Within PBEsol on HSE06 geometries, the H–Sr complex (H_i–Sr_Hf) in baddeleyite-type HfO2 (charge 0, spin 1/2, about C1 symmetry, nucleus: Hf with 7 O at 1.97 to 2.32 Å, 2.1 Å from the atom with the most spin) (remark: this charge is never the stable one; the isotropic part lacks core polarization) is found to have a ¹⁷⁷Hf isotropic hyperfine parameter a_iso of -15.5 MHz and a ¹⁷⁷Hf dipolar HFC A_dip (A∥ = A_iso + 2A_dip) of -1.02 MHz.